Computed values

## NbO₈Ti₂W in Cm, neutral W-on-Ti antisite defect (site 1 of 2), 36-atom supercell
r2SCAN results
D(E) averaged from about 0.4 eV below to about 0.4 eV above EF: 0.250 states/eV per atom